Computed values

InCu3Au4Sn4 (space group C2/m), (100) surface, 19.9 Å film by GAM -> near-Fermi-level density of states (DOS, window half-width ≈ 0.2 eV) 0.338 states/eV per atom
Nb5Sn (space group Cmmm, #65), (100) surface, 4.6 Å slab by EV93 -> near-Fermi-level density of states (DOS, window half-width ≈ 0.2 eV) 0.869 states/eV per atom
SrAl2 (space group P6/mmm), (11-20) surface, 13.9 Å film by LDA -> near-Fermi-level density of states (DOS, window half-width ≈ 0.2 eV) 0.765 states/eV per atom
ScHf3Te8 (space group C2/m), sheet, 2 layers by r²SCAN+D3(BJ) -> near-Fermi-level density of states (DOS, window half-width ≈ 0.2 eV) 0.236 states/eV per atom
Fe2Pt5Ni3 (space group P4/mmm, #123), (110) surface, 7.6 Å slab by HSE -> near-Fermi-level density of states (DOS, window half-width ≈ 0.2 eV) 0.341 states/eV per atom, spin polarisation in the vicinity of the Fermi level -34.82 %, largest local magnetic moment (spin contribution) 3.712 μB
YFe4Ge2, (100) thin film, ~7 Å thick by r²SCAN -> near-Fermi-level density of states (DOS, window half-width ≈ 0.2 eV) 0.842 states/eV per atom, spin polarisation in the vicinity of the Fermi level -30.53 %, largest local magnetic moment (spin contribution) 2.656 μB
Ag3O4 (silver(II,III) oxide) (space group P21/c, #14), (010) surface, 13.8 Å slab by LDA -> near-Fermi-level density of states (DOS, window half-width ≈ 0.2 eV) 0.563 states/eV per atom
MgLaPt4Al2 (space group R-3m, #166), (11-20) surface, 8.6 Å slab by r²SCAN+rVV10 -> near-Fermi-level density of states (DOS, window half-width ≈ 0.2 eV) 0.412 states/eV per atom
YZrP2 (space group R-3m, #166), (10-10) surface, 7.7 Å slab by rMS-RPBEl -> near-Fermi-level density of states (DOS, window half-width ≈ 0.2 eV) 0.638 states/eV per atom
HfNiGe2 (space group P4/nmm, #129) by r²SCAN -> near-Fermi-level density of states (DOS, window half-width ≈ 0.2 eV) 0.561 states/eV per atom, G_VRH 75.08 GPa, E_VRH 190.2 GPa, elastic tensor component C11 221.4 GPa, elastic tensor component C12 83.58 GPa, elastic tensor component C13 104.8 GPa
Sc5RhAu4 (space group P4/mmm, #123), (110) surface, 9.4 Å slab by HSE12s (remark: doubtful) -> near-Fermi-level density of states (DOS, window half-width ≈ 0.2 eV) 0.554 states/eV per atom
Ta5Mo3 (space group C2/m, #12), (010) surface, 4.8 Å slab by r²SCAN+SOC -> near-Fermi-level density of states (DOS, window half-width ≈ 0.2 eV) 0.720 states/eV per atom
NbRu2Fe (space group P4/mmm, #123), (110) surface, 4.4 Å slab by mBEEF -> near-Fermi-level density of states (DOS, window half-width ≈ 0.2 eV) 1.078 states/eV per atom, spin polarisation in the vicinity of the Fermi level 2.42 %, largest local magnetic moment (spin contribution) 3.185 μB
Ta3V2C5 (space group C2/m, #12), (100) surface, 17.7 Å slab by HSE -> near-Fermi-level density of states (DOS, window half-width ≈ 0.2 eV) 0.217 states/eV per atom
CaIrNiP2 (space group I-4m2), (100) surface, 3.9 Å film by r²SCAN -> near-Fermi-level density of states (DOS, window half-width ≈ 0.2 eV) 0.621 states/eV per atom
MnFe2Ni (space group P3m1, #156), (11-20) surface, 7.3 Å slab by MS0 -> near-Fermi-level density of states (DOS, window half-width ≈ 0.2 eV) 0.647 states/eV per atom, spin polarisation in the vicinity of the Fermi level -47.68 %, largest local magnetic moment (spin contribution) 4.206 μB